Compound, Space group, Case, Method, Remark, WF [eV]
(110)-oriented CoRh4 surface, I4/m, 12.5-Å-thick slab, DFT-HSE06, doubtful, 4.30